[DFT-PBE] villiaumite (sodium fluoride): calculated least direct gap = 6.09 eV; vs observed: band gap 11.6 eV (NaCl structure)
[hybrid DFT (HSE06)] ZnHfO₃ (space group R-3): calculated band gap = 5.74 eV
[r2SCAN+U] thortveitite-type manganese(II) diarsenate: shear modulus = 43 GPa, Young's modulus = 114 GPa
[r2SCAN+rVV10] CaY2Se4 (space group Cmmm): calculated band gap = 0.48 eV
[DFT (r2SCAN)] Zr4Sb2H (space group I4/mmm): formation energy = -0.74 eV per atom
[hybrid DFT (HSE06)] RbNa₅Bi₂ (space group P3m1): calculated least direct gap = 0.12 eV, calculated band gap with spin-orbit coupling = 0.00 eV
[hybrid DFT (HSE06)] NaDyTi₂O₆ (space group Imm2) (remark: 4f levels left out): calculated least direct gap = 3.98 eV
[r2SCAN+U] Li₃Zn₄Fe₃O₁₀ (space group Pm): density = 4.46 g/cm³, energy above competing phases = 28 meV/atom
[DFT (r2SCAN)] CuPN₂ (space group R-3m): volume = 9.0 Å³ per atom
[hybrid DFT (HSE06)] PbBiO2F (space group Pnma): calculated band gap = 3.93 eV
[hybrid DFT (HSE06)] TlCuHfSe3 (space group Cmcm): volume = 24.2 Å³ per atom
[DFT-PBE] KCd2InTe4 (space group I-42m): magnetic moment = 0.00 μB per atom
[DFT (r2SCAN)] Ba2Mg3PtZn4 (space group Pmm2): density = 5.58 g/cm³, energy above competing phases = 62 meV/atom, cohesive energy = 2.40 eV/atom, states at Fermi level = 0.59 per eV per atom
[DFT (r2SCAN)] Yb2FeP2 (space group Cmc21): volume = 20.1 Å³ per atom
[DFT (r2SCAN)] LaI3 (space group P21/m): volume = 43.9 Å³ per atom
[DFT (r2SCAN)] LiMg₂Ir₃ (space group P-62m): magnetic moment = 0.00 μB per atom